Simulation summary

TlBiF6 (P-6m2) was studied in r²SCAN, where its formation energy from the elements equals -2.2 eV/atom.
Cs2TcI6 (Fm-3m) was studied in r²SCAN+rVV10, where its formation energy from the elements equals -1.0 eV/atom.
thallium tungsten oxide (Tl4WO5) (No. 4) was studied in r²SCAN, where its formation energy from the elements equals -1.4 eV/atom.
Within GGA-PBE, Sr2B6O11 (No. 5) is found to have a formation energy from the elements of -2.6 eV/atom.
MoO2F2 (No. 42) was studied in r²SCAN+rVV10, where its formation energy from the elements equals -2.5 eV/atom. In the lab, MoO2F2 (phase not stated) shows a formation enthalpy of -1200 kJ/mol (298 K).
KSrTiOsO6 (F-43m) was studied in r²SCAN+rVV10, where its formation energy from the elements equals -2.5 eV/atom.
Within GGA-PBEsol, ordered Na1.5Li0.5SO4 (No. 5) is found to have a formation energy from the elements of -1.9 eV/atom.
Within r²SCAN, calcium lanthanum cobalt oxide (CaLaCo2O6) (No. 4) is found to have a formation energy from the elements of -2.3 eV/atom.
titanium cobalt boride (TiCoB) (No. 62) was studied in GGA-PBE, where its formation energy from the elements equals -0.7 eV/atom.
Within HSE, α-MgSO4 is found to have a formation energy from the elements of -2.0 eV/atom. When it is measured, the formation enthalpy is -1284.9 kJ/mol (298 K).
lithium manganese nickel nitride (Li4MnNiN2) (No. 51) was studied in r²SCAN, where its formation energy from the elements equals -0.4 eV/atom.
Within GGA-PBE, LiSr2Fe2N3 (C2/c) is found to have a formation energy from the elements of -0.6 eV/atom.